DFT-r2SCAN predicts that Hf12TiN7 (R-3) has an average Bader volume per Hf atom of 17.1 Å3, an average Bader volume per Ti atom of 8.4 Å3 and an average Bader volume per N atom of 11.8 Å3.
r²SCAN+rVV10 predicts that C6H10Cl2N2 (P-1, No. 2) has an average Bader volume per C atom of 9.8 Å3, an average Bader volume per H atom of 4.4 Å3, an average Bader volume per N atom of 12.8 Å3 and an average Bader volume per Cl atom of 33.7 Å3.